r2SCAN+rVV10 run on In₂NbS₂ in R3m finished: average volume per atom = 21.8 Å^3/atom
r²SCAN run on Gd2W3O12 in P213 finished: average volume per atom = 23.1 Å^3/atom
optB86b-vdW run on HfBeSn in P6̄m2 finished: average volume per atom = 17.4 Å^3/atom
r2SCAN+rVV10 run on K₄Cd₄W₃MoTe₈Cl₁₂ in R3 finished: average volume per atom = 27.4 Å^3/atom
r²SCAN run on Ca₂Zn₁₇ in R3̄m finished: average volume per atom = 15.8 Å^3/atom
rev-vdW-DF2 run on (NO)(SO₃F) in P1 finished: average volume per atom = 13.8 Å^3/atom
GGA-PBEsol run on Li12MgZn12In4Ge16 in I-43m finished: average volume per atom = 18.4 Å^3/atom
r²SCAN run on GeSi4Se6 in F-43m finished: average volume per atom = 27.5 Å^3/atom
r²SCAN run on TaMo₂Si₆ in C222 finished: average volume per atom = 13.7 Å^3/atom
r2SCAN+rVV10 run on SrWON₂ in Pca2₁ finished: average volume per atom = 12.8 Å^3/atom
optB86b-vdW run on Mo2SiS6 in P-3m1 finished: average volume per atom = 18.0 Å^3/atom
r²SCAN run on Cu2MgHfO4 in P2/m finished: average volume per atom = 12.5 Å^3/atom
r2SCAN+U run on CdMnFe₄O₈ in F4̄3m finished: average volume per atom = 11.5 Å^3/atom
r2SCAN+rVV10 run on Be₂(NH₃)B₄N₄F₄ in R3 finished: average volume per atom = 9.9 Å^3/atom
r²SCAN run on Cu₂Ta₄O₁₁ in C2/c finished: average volume per atom = 12.3 Å^3/atom
r²SCAN run on NiBeSi in Pnma finished: average volume per atom = 10.1 Å^3/atom